DFT-PBEsol run on CaCoMoO6Sr (P4/n) (remark: doubtful: two programs disagree under PBEsol) finished: spin polarization P close to the Fermi level = -67.04 %
DFT-HSE06 run on Cu2PbTe3 (Imm2), at 2 GPa finished: volume = 28.7 Å³ per atom
SCAN+rVV10 run on Pb4CdS3Se2 (R3m) finished: directionally averaged hole effective mass (harmonic mean) = 0.243 m_e
DFT-r2SCAN run on AgPdZr (I4mm) finished: B0 = 143 GPa
DFT-r2SCAN run on CFeY2 (Immm), spins alternating (110) planes finished: D(E) averaged from about 0.4 eV below to about 0.4 eV above EF = 0.544 states/eV per atom, largest local magnetic moment (spin contribution) = 2.257 μB, relative energy vs. the run started from ferromagnetic order = -137.9 meV per Fe atom
PBEsol+DMFT run on FeMnS3 (P21/m) finished: max. long-lived d moment (PM state) = 2.383 μB, maximum equal-time d-shell moment = 2.831 μB
DFT-PBEsol run on F6PdTl2 (P-3m1) finished: stiffness matrix element C33 = 36.58 GPa, stiffness matrix element C44 = 8.32 GPa, Poisson's ratio (Voigt–Reuss–Hill average) = 0.348, polycrystalline longitudinal sound velocity = 2.435 km/s, transverse acoustic velocity vT in polycrystalline form = 1.174 km/s, Debye characteristic temperature from elastic data = 157.2 K
DFT-PBEsol run on As3F3In2Sc2 (C2) finished: theoretical Eg^dir = 0.167 eV
DFT (LDA) run on OsTa4 (I4/m) finished: D(E) averaged from about 0.2 eV below to about 0.2 eV above EF = 0.592 states/eV per atom
DFT-r2SCAN run on BaCrPO6 (P312) finished: theoretical density = 4.571 g/cm^3, nearest-neighbor distance averaged over all atoms = 1.832 Å, unit cell dimension a = 4.814 Å, unit-cell edge length c = 5.725 Å, average distance from the Cr site to its 6 nearest neighbors = 1.860 Å
DFT-HSE06 run on NaCl-type SnTe, +0.5% uniaxial strain along [111] finished: theoretical Eg^dir = 0.329 eV, median optical transition energy E_med = 1.674 eV; vs experiment: unstrained SnTe (NaCl type, Fm-3m): band gap = 0.18 eV (300 K)
DFT-r2SCAN run on CdLaNi (P-62m) finished: theoretical density = 7.787 g/cm^3, nearest-neighbor distance averaged over all atoms = 2.864 Å, unit cell dimension a = 7.549 Å, unit-cell edge length c = 4.019 Å, average distance from the Cd site to its 12 nearest neighbors = 3.137 Å
BEEF-vdW run on VTa5C6 (C2/m) finished: D(E) averaged from about 0.4 eV below to about 0.4 eV above EF = 0.391 states/eV per atom
DFT (LDA) run on PtSe8Sn2V (P-3m1) finished: net magnetization = 0.09 μ_B/atom
DFT-r2SCAN run on Au2Ti (I4/mmm), +0.75% biaxial strain in the (110) plane finished: D(E) averaged from about 0.2 eV below to about 0.2 eV above EF = 0.460 states/eV per atom, ⟨vF⟩ = 3.354 10⁵ m/s, spin polarization P close to the Fermi level = 44.65 %, largest local magnetic moment (spin contribution) = 0.463 μB, E(ε) − E(0) = 1.822 meV atom⁻¹, avg. in-plane stress (+ = tension) = 2.423 GPa
DFT-r2SCAN run on Al4Co2Pt (Imm2) finished: volume = 13.2 Å³ per atom
DFT-PBEsol run on Al2Fe3Mn (Cmmm), at 4 GPa finished: unit cell dimension a = 3.982 Å, unit cell dimension b = 11.89 Å, unit-cell edge length c = 2.781 Å, theoretical density = 6.973 g/cm^3, nearest-neighbor distance averaged over all atoms = 2.393 Å, minimum first-shell coordination distance d_min of Mn = 2.365 Å
PBEsol+DMFT run on ScNiO3 (R3c) finished: max. long-lived d moment (PM state) = 0.707 μB, maximum equal-time d-shell moment = 1.407 μB, quasiparticle mass renormalization = 2.822
DFT-PBEsol run on BiI6KMg (P312) finished: stiffness matrix element C33 = 9.60 GPa, stiffness matrix element C44 = 4.58 GPa, Poisson's ratio (Voigt–Reuss–Hill average) = 0.323, polycrystalline longitudinal sound velocity = 1.953 km/s, transverse acoustic velocity vT in polycrystalline form = 1.000 km/s, Debye characteristic temperature from elastic data = 95.20 K
DFT-r2SCAN run on TiTaRe3 (Fmm2), at 10 GPa finished: d_max from Ta to its first coordination shell = 2.717 Å, relative change in volume ΔV/V0 = -3.156 %
DFT-r2SCAN run on BaSc2HfO6 (P4/mmm) (remark: doubtful) finished: directionally averaged hole effective mass (harmonic mean) = 1.079 m_e
DFT-r2SCAN run on O5PW (C2/c) finished: heat of formation = -2.24 eV atom⁻¹
DFT-HSE06 run on AlIrU (P-62m) (remark: doubtful: it includes the strain energy of another functional's geometry) finished: heat of formation = -1.02 eV atom⁻¹
DFT-PBEsol run on CoIr7Ru4 (C2), -3.6% uniaxial strain along [010], other dimensions held finished: D(E) averaged from about 0.4 eV below to about 0.4 eV above EF = 0.929 states/eV per atom, E(ε) − E(0) = 43.60 meV atom⁻¹, uniaxial stress (tension positive) = -30.61 GPa